| Formula | Space group | Case | measured | Functional | Remark | Result |
|---|---|---|---|---|---|---|
| S₃Sc₂ | R3̄, #148 | - | S3Sc2 (Fddd): formation enthalpy = -1171.5 kJ/mol, or -2.4284 eV/atom (298 K) | r2SCAN+D3(BJ) | - | formation enthalpy -2.28 eV atom⁻¹ |
| Cl₂O₂S | Fdd2, #43 | under 6 GPa | - | r2SCAN+D3(BJ) | - | mean atomic volume 16.5 Å^3/atom |
| Hg₂SSeTe₂Zn₂ | Fmm2, #42 | - | - | DFT (LDA) | - | transverse elastic wave velocity in the polycrystal 1.690 km s⁻¹; elastic-constant Debye temperature T_D 189.3 K |
| TaTi2N3 | Amm2 | - | - | DFT-HSE06 | - | density of states within about 0.2 eV of the Fermi energy 0.469 states/eV per atom |
| AlInS₂ | C2/m, #12 | - | - | DFT-HSE06 | without LO-TO splitting | top zone-centre optical mode 537 1/cm |
| In3GaP2As2 | Cm | - | - | DFT-r2SCAN | - | mean atomic volume 25.6 Å^3/atom |
| AlAs₄GaIn₂ | I4̄2m, #121 | - | - | DFT-r2SCAN | - | min. optical phonon freq. at Γ (imag. as negative) 69.88 1/cm; mean κ_lat (T = 300 K) 19.81 W/mK; κ_ph(300 K) perpendicular to the c axis 20.88 W/mK; κ_L,c(300 K) 17.69 W/mK; mean phonon thermal conductivity κ_ph at 300 K, excluding phonon-isotope scattering 19.89 W/mK |
| FeMnPd | I4mm, #107 | - | - | PBEsol+DMFT | not the ground state | largest long-lived d-shell local moment in the paramagnetic state 3.593 μB; highest instantaneous on-site magnetic moment of the d electrons 3.744 μB |